compound, space group, theory, bulk elastic modulus [GPa]
Sc₇Mg₅, "Cm, monoclinic", r2SCAN, 49
Bi₂ScIrO₈, "Cmmm, orthorhombic", r2SCAN, 135
Cr₃MnRh₁₂, "P4/mmm, tetragonal", r2SCAN, 232
Sc₃PtAu₂, "P4/mmm, tetragonal", r2SCAN, 127